Within DFT-PBE, CoNiGeSi in P21/m (+1.5% uniaxial strain along [001]) is found to have a calculated bandgap of 0.00 eV.
Within PET-MAD-S 1.6 (machine-learned potential), AgPS$_2$ in No. 148 is found to have a lowest Γ-point phonon frequency excluding acoustic modes (imaginary reported as negative) of 38.16 cm^-1.